Calculated properties

crystal; system; functional; remark; result
interstitial Cu in amorphous NbN; geometry-optimized from the largest cavities, site average; DFT (r2SCAN); "this method missed its lab check; a learned potential made the glass; the glass settled further at some sites; single hops understate the barrier to diffusion"; "barrier of the easiest single hop 2.25 eV; solution energy at the easiest hop's saddle (against bulk Cu) 2.81 eV"
an extra Be atom in amorphous TaN; relaxed from the largest voids, mean over sites; RPBE on r2SCAN geometries; "the same calculation in r2SCAN missed its lab check; a learned potential made the glass; single hops understate the barrier to diffusion"; "barrier of the easiest single hop 1.23 eV; solution energy at the easiest hop's saddle (against bulk Be) 0.98 eV"
interstitial Ag in amorphous Ru50Ta50; geometry-optimized from the largest cavities, site average; RPBE on r2SCAN geometries; "the same calculation in r2SCAN missed its lab check; a learned potential made the glass; some hops end in hardly any well; single hops understate the barrier to diffusion"; barrier of the easiest single hop 1.26 eV
interstitial Ir in amorphous Ru72B28; geometry-optimized from the largest cavities, site average; DFT (r2SCAN); "this method missed its lab check; a learned potential made the glass; single hops understate the barrier to diffusion"; barrier of the easiest single hop 1.91 eV
interstitial Pt in amorphous TiN; geometry-optimized from the largest cavities, site average; PBEsol on r2SCAN geometries; "the same calculation in r2SCAN missed its lab check; a learned potential made the glass; other atoms move most in some hops; the glass settled further at some sites; single hops understate the barrier to diffusion"; "barrier of the easiest single hop 1.81 eV; solution energy at the easiest hop's saddle (against bulk Pt) 2.27 eV"
interstitial Pt in amorphous Ta36Si14N50; geometry-optimized from the largest cavities, site average; PBEsol on r2SCAN geometries; "the same calculation in r2SCAN missed its lab check; a learned potential made the glass; the glass settled further at some sites; single hops understate the barrier to diffusion"; "barrier of the easiest single hop 1.16 eV; solution energy at the easiest hop's saddle (against bulk Pt) 1.26 eV"
interstitial Bi in amorphous Ta2N; geometry-optimized from the largest cavities, site average; PBEsol on r2SCAN geometries; "the same calculation in r2SCAN missed its lab check; a learned potential made the glass; the glass settled further at some sites; single hops understate the barrier to diffusion"; "barrier of the easiest single hop 2.74 eV; solution energy at the easiest hop's saddle (against bulk Bi) 3.51 eV"
an extra Rh atom in amorphous W39Si23N38; relaxed from the largest voids, mean over sites; PBEsol on r2SCAN geometries; "the same calculation in r2SCAN missed its lab check; a learned potential made the glass; the glass settled further at some sites; single hops understate the barrier to diffusion"; "barrier of the easiest single hop 1.50 eV; solution energy at the easiest hop's saddle (against bulk Rh) 1.10 eV"
an extra Ir atom in amorphous Ru37Ta37N26; relaxed from the largest voids, mean over sites; PBEsol on r2SCAN geometries; "the same calculation in r2SCAN missed its lab check; a learned potential made the glass; single hops understate the barrier to diffusion"; "barrier of the easiest single hop 1.58 eV; solution energy at the easiest hop's saddle (against bulk Ir) 2.51 eV"
interstitial Cu in amorphous TaN; geometry-optimized from the largest cavities, site average; DFT (r2SCAN); "this method missed its lab check; a learned potential made the glass; single hops understate the barrier to diffusion"; "barrier of the easiest single hop 1.70 eV; solution energy at the easiest hop's saddle (against bulk Cu) 2.78 eV"
an extra Mo atom in amorphous WN; relaxed from the largest voids, mean over sites; RPBE on r2SCAN geometries; "the same calculation in r2SCAN missed its lab check; a learned potential made the glass; a lower path may be missing; other atoms move most in some hops; single hops understate the barrier to diffusion"; "barrier of the easiest single hop 1.40 eV; solution energy at the easiest hop's saddle (against bulk Mo) 1.59 eV"
an extra Zr atom in amorphous WN; relaxed from the largest voids, mean over sites; RPBE on r2SCAN geometries; "the same calculation in r2SCAN missed its lab check; a learned potential made the glass; single hops understate the barrier to diffusion"; "barrier of the easiest single hop 1.46 eV; solution energy at the easiest hop's saddle (against bulk Zr) -0.51 eV"
interstitial Zr in amorphous Ti42C17N41; geometry-optimized from the largest cavities, site average; RPBE on r2SCAN geometries; "the same calculation in r2SCAN missed its lab check; a learned potential made the glass; other atoms move most in some hops; single hops understate the barrier to diffusion"; "barrier of the easiest single hop 1.16 eV; solution energy at the easiest hop's saddle (against bulk Zr) -0.39 eV"
an extra Mo atom in amorphous Ta50Si20N30; relaxed from the largest voids, mean over sites; DFT (r2SCAN); "this method missed its lab check; a learned potential made the glass; the glass settled further at some sites; a lower path may be missing; single hops understate the barrier to diffusion"; "barrier of the easiest single hop 1.96 eV; solution energy at the easiest hop's saddle (against bulk Mo) 2.13 eV"
interstitial Mo in amorphous Ru37Ta37N26; geometry-optimized from the largest cavities, site average; DFT (r2SCAN); "this method missed its lab check; a learned potential made the glass; single hops understate the barrier to diffusion"; "barrier of the easiest single hop 1.29 eV; solution energy at the easiest hop's saddle (against bulk Mo) 2.60 eV"
an extra Ir atom in amorphous Ru50Ti50; relaxed from the largest voids, mean over sites; DFT (r2SCAN); "this method missed its lab check; a learned potential made the glass; single hops understate the barrier to diffusion"; barrier of the easiest single hop 1.28 eV
an extra Ag atom in amorphous Ta50C25N25; relaxed from the largest voids, mean over sites; DFT (r2SCAN); "this method missed its lab check; a learned potential made the glass; the glass settled further at some sites; single hops understate the barrier to diffusion"; "barrier of the easiest single hop 1.85 eV; solution energy at the easiest hop's saddle (against bulk Ag) 3.83 eV"
an extra Au atom in amorphous TiSi; relaxed from the largest voids, mean over sites; DFT (r2SCAN); "this method missed its lab check; a learned potential made the glass; single hops understate the barrier to diffusion"; "barrier of the easiest single hop 0.99 eV; solution energy at the easiest hop's saddle (against bulk Au) 1.49 eV"
interstitial Ta in amorphous Ti47N33O20; geometry-optimized from the largest cavities, site average; RPBE on r2SCAN geometries; "the same calculation in r2SCAN missed its lab check; a learned potential made the glass; single hops understate the barrier to diffusion"; "barrier of the easiest single hop 1.35 eV; solution energy at the easiest hop's saddle (against bulk Ta) 2.35 eV"
interstitial Mg in amorphous Ta4N5; geometry-optimized from the largest cavities, site average; PBEsol on r2SCAN geometries; "the same calculation in r2SCAN missed its lab check; a learned potential made the glass; the glass settled further at some sites; other atoms move most in some hops; single hops understate the barrier to diffusion"; "barrier of the easiest single hop 1.22 eV; solution energy at the easiest hop's saddle (against bulk Mg) 0.66 eV"
interstitial Si in amorphous Ti42C17N41; geometry-optimized from the largest cavities, site average; PBEsol on r2SCAN geometries; "the same calculation in r2SCAN missed its lab check; a learned potential made the glass; some hops don't start from their lowest state; single hops understate the barrier to diffusion"; "barrier of the easiest single hop 1.00 eV; solution energy at the easiest hop's saddle (against bulk Si) 0.78 eV"
interstitial Al in amorphous Ta50Si20N30; geometry-optimized from the largest cavities, site average; RPBE on r2SCAN geometries; "the same calculation in r2SCAN missed its lab check; a learned potential made the glass; other atoms move most in some hops; single hops understate the barrier to diffusion"; "barrier of the easiest single hop 1.41 eV; solution energy at the easiest hop's saddle (against bulk Al) 2.04 eV"
interstitial Ta in amorphous Ta50Si20N30; geometry-optimized from the largest cavities, site average; RPBE on r2SCAN geometries; "the same calculation in r2SCAN missed its lab check; a learned potential made the glass; other atoms move most in some hops; some hops don't start from their lowest state; single hops understate the barrier to diffusion"; "barrier of the easiest single hop 1.70 eV; solution energy at the easiest hop's saddle (against bulk Ta) 1.79 eV"
an extra Ta atom in amorphous W2N; relaxed from the largest voids, mean over sites; DFT (r2SCAN); "this method missed its lab check; a learned potential made the glass; the glass settled further at some sites; a lower path may be missing; some hops end in hardly any well; other atoms move most in some hops; single hops understate the barrier to diffusion"; "barrier of the easiest single hop 1.80 eV; solution energy at the easiest hop's saddle (against bulk Ta) 1.27 eV"